V(SO₄)₂ [P1]; r²SCAN+U shifted to the HSE06 gap; static refractive index n(0) 1.93; high-frequency relative permittivity 3.74; 589 nm refractive index 2.08; optical anisotropy Δn in the long-wavelength limit 0.127; 589 nm birefringence 0.175; direct optical absorption onset E_onset at 1 μm⁻¹ 2.42 eV
CsBi₃S₅ [Pnma]; r²SCAN+rVV10 shifted to the HSE06 gap; static refractive index n(0) 3.03; high-frequency relative permittivity 9.19; 589 nm refractive index 3.57; optical anisotropy Δn in the long-wavelength limit 0.136; 589 nm birefringence 0.108; direct optical absorption onset E_onset at 1 μm⁻¹ 2.20 eV
Na₂S₅ [Pba2]; r²SCAN shifted to the HSE06 gap; static refractive index n(0) 2.16; high-frequency relative permittivity 4.68; 589 nm refractive index 2.30; optical anisotropy Δn in the long-wavelength limit 0.348; 589 nm birefringence 0.447; direct optical absorption onset E_onset at 1 μm⁻¹ 2.71 eV
C₁₅H₁₅BrN₄ [P2₁/m]; r²SCAN+rVV10 shifted to the HSE06 gap; static refractive index n(0) 1.80; high-frequency relative permittivity 3.23; 589 nm refractive index 1.85; optical anisotropy Δn in the long-wavelength limit 0.374; 589 nm birefringence 0.428; Abbe number 21
Cr₂WF₈ [P-1]; r²SCAN+U shifted to the HSE06 gap; static refractive index n(0) 1.63; high-frequency relative permittivity 2.66; 589 nm refractive index 1.69; optical anisotropy Δn in the long-wavelength limit 0.072; 589 nm birefringence 0.166; direct optical absorption onset E_onset at 1 μm⁻¹ 2.28 eV
SrFeRuO₆ [P312]; r²SCAN+U shifted to the HSE06 gap; static refractive index n(0) 2.56; high-frequency relative permittivity 6.54; 589 nm refractive index 2.97; optical anisotropy Δn in the long-wavelength limit 0.373; 589 nm birefringence 0.561; direct optical absorption onset E_onset at 1 μm⁻¹ 2.09 eV
Sc₂S₃ [R-3m]; r²SCAN+rVV10 shifted to the HSE06 gap; static refractive index n(0) 2.51; high-frequency relative permittivity 6.28; 589 nm refractive index 2.70; optical anisotropy Δn in the long-wavelength limit 0.217; 589 nm birefringence 0.269; Abbe number 9.6
Ba₂MgSnSe₅ [Cmc2₁]; r²SCAN+rVV10 shifted to the HSE06 gap; static refractive index n(0) 2.60; high-frequency relative permittivity 6.74; 589 nm refractive index 2.70; optical anisotropy Δn in the long-wavelength limit 0.175; 589 nm birefringence 0.229; direct optical absorption onset E_onset at 1 μm⁻¹ 0.83 eV
TlAg₂TcCl₈ [P-1]; r²SCAN+rVV10 shifted to the HSE06 gap; static refractive index n(0) 2.60; high-frequency relative permittivity 6.75; 589 nm refractive index 2.29; optical anisotropy Δn in the long-wavelength limit 0.769; 589 nm birefringence 0.503; direct optical absorption onset E_onset at 1 μm⁻¹ 1.15 eV
TeSe₄ [Cc]; r²SCAN+rVV10 shifted to the HSE06 gap; static refractive index n(0) 3.36; high-frequency relative permittivity 11.3; 589 nm refractive index 3.87; optical anisotropy Δn in the long-wavelength limit 0.747; 589 nm birefringence 0.755; direct optical absorption onset E_onset at 1 μm⁻¹ 1.31 eV
Ag₂Hg₂Te₃O₁₂ [P2₁/c]; r²SCAN shifted to the HSE06 gap; static refractive index n(0) 2.10; high-frequency relative permittivity 4.40; 589 nm refractive index 2.22; optical anisotropy Δn in the long-wavelength limit 0.083; 589 nm birefringence 0.121; direct optical absorption onset E_onset at 1 μm⁻¹ 1.80 eV
C₄H₁₀ClF₂N [P2₁/c]; r²SCAN+rVV10 shifted to the HSE06 gap; static refractive index n(0) 1.57; high-frequency relative permittivity 2.47; 589 nm refractive index 1.58; optical anisotropy Δn in the long-wavelength limit 0.027; 589 nm birefringence 0.028; Abbe number 65
C₆H₂O₂Cl₄·3H₂O [P-1]; r²SCAN+rVV10 shifted to the HSE06 gap; static refractive index n(0) 1.77; high-frequency relative permittivity 3.14; 589 nm refractive index 1.82; optical anisotropy Δn in the long-wavelength limit 0.345; 589 nm birefringence 0.387; Abbe number 25
Tl₂GeCl₂F₄ [C2/m]; r²SCAN+rVV10 shifted to the HSE06 gap; static refractive index n(0) 1.87; high-frequency relative permittivity 3.49; 589 nm refractive index 1.91; optical anisotropy Δn in the long-wavelength limit 0.025; 589 nm birefringence 0.025; Abbe number 30
LiWF₅ [C2/c]; r²SCAN+U shifted to the HSE06 gap; static refractive index n(0) 1.53; high-frequency relative permittivity 2.33; 589 nm refractive index 1.55; optical anisotropy Δn in the long-wavelength limit 0.030; 589 nm birefringence 0.026; direct optical absorption onset E_onset at 1 μm⁻¹ 4.20 eV
In₂S₃ [C2/m]; r²SCAN shifted to the HSE06 gap; static refractive index n(0) 2.64; high-frequency relative permittivity 6.95; 589 nm refractive index 2.92; optical anisotropy Δn in the long-wavelength limit 0.058; 589 nm birefringence 0.076; direct optical absorption onset E_onset at 1 μm⁻¹ 2.00 eV [measured: In2S3 (β, I41/amd): electronic permittivity = 6.5 (300 K, n-type); In2S3 (γ, P-3m1): refractive index = 3.06 (300 K, As-doped)]